Computed values

* hexagonal As4 Rh6 Sr1 (space group P-6m2), neutral interstitial C (C_i), 33-atom simulation cell: TM density of states within about 0.4 eV of the Fermi energy 0.488 states/eV per atom
* monoclinic Ge2 Hf1 Nb1 Ni1 (space group C2/m), Pt incorporated on the Ni sublattice (Pt_Ni), 1/6 substitution: TM density of states within about 0.4 eV of the Fermi energy 0.497 states/eV per atom
* orthorhombic Ge1 Pd1 Si1 Ti2 (space group Pmc2_1): optB88-vdW (remark: doubtful: it includes the strain energy of another functional's geometry) mixing energy relative to Ti2PdSi2 and Ti2PdGe2 in the P4/mbm structure 3.349 meV/atom
* monoclinic Al1 N5 Sc2 Y2(100) slab (space group C2/m), slab thickness = 14.1 Å: DFT (PBEsol) surface energy 2.93 J m⁻²
* Cu2HgSnSe2Te2 (space group Fmm2), neutral Se-on-Te antisite, 32-atom cell: hybrid DFT (HSE06) density of states within about 0.4 eV of the Fermi energy 0.049 states/eV per atom
* monoclinic Mn1 Se4 Ti1 (space group C2/m), 2D sheet, thickness 1 layer: hybrid DFT (HSE06) maximum site-projected spin moment 3.715 μB
* tetragonal Co4 Ir2 Ni1 Rh1 (space group P4/mmm), neutral Ir vacancy (V_Ir) (next to 8 Co and 4 Ni), 32-atom simulation cell: DFT (PBEsol) density of states within about 0.4 eV of the Fermi energy 1.518 states/eV per atom, spin polarization near EF -12.26 %, M_tot per cell 24.58 μB, maximum site-projected spin moment 1.520 μB
* trigonal In1 La2 Pd6 (space group P-3m1): DFT (PBEsol) volume 19.5 A^3/atom
* cubic Mo1 Nb2 Ru1 (space group Fm-3m), Pb incorporated on the Mo sublattice (Pb_Mo), 1/8 substitution: r2SCAN+rVV10 density of states within about 0.4 eV of the Fermi energy 0.568 states/eV per atom
* Y6Lu2O (space group Fm-3m): SevenNet-l3i5 (machine-learned potential) E_f -0.71 eV atom⁻¹
* monoclinic Ag1 La1 Sr1 Zn1 (space group Pm): BEEF-vdW volume 30.6 A^3/atom
* orthorhombic Mn1 Se8 Ta3 (space group Imm2), Bi incorporated on the Se sublattice (Bi_Se) (site 4 of 4), 1/16 substitution: r2SCAN+rVV10 (remark: not the ground state) density of states within about 0.4 eV of the Fermi energy 0.424 states/eV per atom, spin polarization near EF -6.40 %, M_tot per cell 6.502 μB, maximum site-projected spin moment 3.541 μB